Compound  Space group  Method  m* of holes parallel to the (001) plane [m₀]  c-axis hole effective mass [m₀]
CaCoCmO₄  No. 107  r2SCAN+U  3.4  4.4